Compound	Symmetry	Functional	Formation energy [eV per atom]	expt.
Sr3Al2O6	No. 1	r2SCAN meta-GGA	-3.19	Sr3Al2O6 (Pa-3): formation enthalpy = -3544.7 kJ/mol (298 K)
V5C2	No. 12	r2SCAN meta-GGA	-0.43	-
Zr2ON2	C2/m	r2SCAN+rVV10	-2.42	-
TaMoN2	Pmmn	r2SCAN meta-GGA	-0.74	-